Simulation summary

- Zr2ZnAl (space group I4/mmm), Pb substituting for Al, 1 in 8: r²SCAN N(E) within ~0.4 eV of EF 0.691 states/eV per atom
- TiMnFeAl (space group F-43m, cubic), (110)-oriented surface, film thickness 4.1 Å: GAM (remark: doubtful) N(E) within ~0.2 eV of EF 0.720 states/eV per atom, near-EF spin polarization -57.46 %, maximum site-projected spin moment 3.050 μ_B
- Cs₂NaTiCl₆ (space group Fm-3m, cubic): PET-OMat-S (machine-learned potential) arithmetic mean of the Voigt and Reuss shear moduli 11.01 GPa, E_VRH 27.91 GPa, C11 35.56 GPa, C12 12.16 GPa, C44 10.58 GPa, polycrystalline Poisson's ratio ν (Hill average) 0.267
- YAlO2S (space group P4mm): MACE-MPA-0 (machine-learned potential) formation energy per atom -2.88 eV per atom
- Co₂PdAl₃ (space group P4/mmm, tetragonal), point defect v_Pd[0], supercell size: 24 atoms: r²SCAN (remark: doubtful: the result may have an error that comes from the set-up or the analysis) average outward movement of the atoms coordinating the defect site -0.017 Å
- chalcopyrite CdSnAs2 (space group I-42d), Mo substituting for Cd, 1 in 8: r2SCAN+rVV10 (remark: doubtful: it includes the strain energy of another functional's geometry) substitution energy E_sub 2.18 eV
- Zr₆NbMoC₈ (space group C2/m, monoclinic), point defect Nb_Zr[0] (site 3 of 3), supercell size: 48 atoms: r²SCAN average outward movement of the atoms coordinating the defect site -0.070 Å, largest displacement of a host atom 0.149 Å
- PbPdF₄ (space group I4/mcm, tetragonal), point defect v_Pd[0], 24-atom supercell, elemental reference states: HSE06 formation energy E_f 2.18 eV